First-principles data

Within HSE, the (010) surface of CaYRhGa (Amm2) (4.0 Å film) (remark: doubtful: it includes the strain energy of another functional's geometry) is found to have a surface energy of 0.91 J/m2.
Cd substituting for Ga in MgGa2SnAs4 (I-42m) (1 in 10) was studied in GGA-PBEsol (remark: doubtful), where its substitution energy equals 0.90 eV.
Within r²SCAN, Nb_Sc (8-fold site) in hexagonal Sc5Ge3 (P6_3/mcm) (Nb doping level: 10%) is found to have a lattice constant a of 7.923 Å, a lattice constant c of 5.789 Å, a mean distance from the doped site to its 8 nearest neighbours of 2.833 Å and a change in volume per atom of -2.236 %.
rhombohedral SiP (R3m) was studied in DFT-LDA, where its electron effective mass equals 0.30 m_e.
Within rSCAN, orthorhombic AlTi5 (Cmmm) is found to have a density of states within about 0.4 eV of the Fermi level of 1.188 states/eV per atom.
rhombohedral RhCo3Te4Br4 (R3m) was studied in HSE, where its calculated band gap equals 1.47 eV.
The (100) face of tetragonal BiAgBa (P4/nmm) (d_slab = 5.0 Å) was studied in HSE, where its ionization potential equals 2.85 eV.
Sb_Ga in GaV2C MAX phase (site fraction 1/8) was studied in DFT-LDA, where its density of states within about 0.4 eV of the Fermi level equals 0.628 states/eV per atom.